Calculated properties

a-SiO2 (4.1 OH/nm²), reaction C10H23Si* + H2O → C10H24OSi + H* at a full inhibitor layer of (dimethylamino)dimethyl(octyl)silane (bound by SiMe2(nOct)(NMe2) + H* → SiC10H23* + C2H7N; 2.8 per nm²), 1.45 nm² cell | optB88-vdW//r2SCAN+rVV10 (remark: r2SCAN+rVV10 missed its lab check on layers' densities and losses; one patch of a glass that a learned potential made; the reference surface relaxed to a lower form; the slab has a lower form) | activation barrier (from the adsorbed state) 1.13 eV | transition-state energy (relative to the separated reactants) 0.72 eV | reaction energy (from the separated reactants to the adsorbed products) -0.27 eV | reaction energy (from the separated reactants to the separated products) 1.53 eV | desorption energy of the gaseous product 1.80 eV
pristine TiN(100), reaction Ru(EtCp)2 → C14H17Ru* + H* (by C-H scission, on the surface's metal atoms; Ru(EtCp)2 = bis(ethylcyclopentadienyl)ruthenium) at a full inhibitor layer of octylphosphonic acid (bound by OctPO3H2 → PC8H18O3* + ½ H2; 5.0 per nm²), 1.78 nm² cell, gas at 10 Pa | transition-state theory on optB88-vdW//r2SCAN+rVV10 (remark: not checked against measurements; from a constrained structure, not a true saddle; with estimated vibrations) | log10 of the reaction probability per collision (250 °C) -30.5
clean tungsten (110) surface, reaction MoOF4 → MoF4* + O* at a full inhibitor layer of butanethiol (bound by BuSH → C4H9S* + ½ H2; 6.1 per nm²), 1.48 nm² cell, gas at 10 Pa | transition-state theory on rev-vdW-DF2//r2SCAN+rVV10 (remark: not checked against measurements; from a constrained structure, not a true saddle; the adsorbed precursor is ionized, so this holds only at about one per cell; the inhibitors move aside, over an unknown barrier; the top may be a constrained point on the way into the layer; with estimated vibrations) | log10 of the rate constant of the reaction from the adsorbed state in s⁻¹ (400 °C) -3.6
clean cobalt (0001) surface, reaction Mo(cht)(CO)3 → Mo(cht)(CO)2* + CO* (Mo(cht)(CO)3 = tricarbonyl(cycloheptatriene)molybdenum), 0.84 nm² cell | r2SCAN+rVV10 (remark: not checked against measurements) | reaction energy (from the separated reactants to the adsorbed products, with the surface annealed) -3.46 eV
bare Ir(111), reaction HfCp(NMe2)3 → C11H22HfN3* + H* (by C-H scission; HfCp(NMe2)3 = (cyclopentadienyl)tris(dimethylamido)hafnium), 1.02 nm² cell, gas at 10 Pa | transition-state theory on optB88-vdW//r2SCAN+rVV10 (remark: r2SCAN+rVV10 missed its lab check on sticking probabilities; crowded by its periodic images; the adsorbed molecule has a nearly broken bond) | Arrhenius activation energy of the reaction from the adsorbed state (250 °C) 0.93 eV | log10 of the rate constant of the reaction from the adsorbed state in s⁻¹ (250 °C) 4.4
a-Al2O3 (7.2 OH/nm²), reaction C8H11O3Si* + H2 → C8H12O3Si + H* at a full inhibitor layer of trimethoxy(phenyl)silane (bound by SiPh(OMe)3 + H* → SiC8H11O2* + CH4O; 1.8 per nm²), 1.11 nm² cell | ωB97M-V//r2SCAN+rVV10 (remark: r2SCAN+rVV10 missed its lab check on layers' densities and losses; crowded by its periodic images; one patch of a glass that a learned potential made; the slab has a lower form) | activation barrier (from the adsorbed state) 1.96 eV | transition-state energy (relative to the separated reactants) 1.84 eV
clean molybdenum (110) surface, reaction MoF6 → MoF6* (between the inhibitors) at a full inhibitor layer of butanal (bound by butanal → C4H7O* + ½ H2; 5.9 per nm²), less one molecule per cell,, 1.54 nm² cell | r2SCAN+rVV10 (remark: not checked against measurements; the top may be a constrained point on the way into the layer) | transition-state energy (relative to the separated reactants) -1.31 eV
clean ruthenium (10-10) surface, reaction [C5H14NSi]* + Hf(NMe2)4 → NMe2* + [C5H14NSi]Hf(NMe2)3* (Hf(NMe2)4 = tetrakis(dimethylamido)hafnium) at a full inhibitor layer of (dimethylamino)trimethylsilane (bound by SiMe3(NMe2) → SiC5H14N* + ½ H2; 2.2 per nm²), 0.92 nm² cell | optB88-vdW//r2SCAN+rVV10 (remark: not checked against measurements; a structure isn't fully relaxed; from a constrained structure, not a true saddle; its electronic state is in doubt; r2SCAN+rVV10's magnetism here may be an artefact) | transition-state energy (relative to the separated reactants) 2.07 eV